Calculated properties

PET-MAD-S 1.6 (machine-learned potential) run on TaNbC2 (P-6), biaxially strained by -0.8% in the (0001) plane finished: V/N = 12 Å³/atom